MgCaSr2(001) slab (P4mm), terminated by Sr over Ca / r2SCAN meta-GGA / work function 2.63 eV
In2RhLi(100) slab (Fm-3m), terminated by a half-occupied layer of In over LiRh / r2SCAN meta-GGA / work function 3.61 eV
NiSrSi3(101) slab (I4mm), terminated by Si over Ni / r2SCAN meta-GGA / work function 5.00 eV
Mo6AgTe6(001) slab (C2/m), terminated by Ag over Te / r2SCAN+rVV10 / work function 3.91 eV
Ba3Cu2Ag4 (C2/m), (100) surface, ending in Ba over Ag / r2SCAN meta-GGA / work function 2.28 eV
TaInSe2(10-11) slab (P-6m2), terminated by In over Se / r2SCAN meta-GGA / work function 4.59 eV
Zn2PtBa2(100) slab (C2/m), terminated by Ba over Zn, Pt and Zn / r2SCAN meta-GGA / work function 2.21 eV
V4CP2 (P-62m), (11-20) surface, ending in 2 V over 3 P / r2SCAN meta-GGA / work function 4.48 eV